{"formula": "In₂Ga₂S₃Se₃", "sg": "C2", "case": "(100) surface plane, film 14.3 angstroms in thickness", "xc": "HSE", "remark": "doubtful: it includes the strain energy of another functional's geometry", "surface energy γ [J m⁻²]": 0.27}
{"formula": "VHfTaC₃", "sg": "I4mm", "case": "(110) surface plane, film 8.8 angstroms in thickness", "xc": "SOGGA", "remark": "doubtful: it includes the strain energy of another functional's geometry", "surface energy γ [J m⁻²]": 1.60}
{"formula": "NbW₆Mo₅", "sg": "Immm", "case": "(001) surface plane, film 13.4 angstroms in thickness", "xc": "r2SCAN+SOC", "remark": "doubtful: it includes the strain energy of another functional's geometry", "surface energy γ [J m⁻²]": 3.30}
{"formula": "BaScAuSe3", "sg": "P21/m", "case": "(010) surface, 4.1 Å film", "xc": "GGA-PBEsol", "surface energy γ [J m⁻²]": 0.43}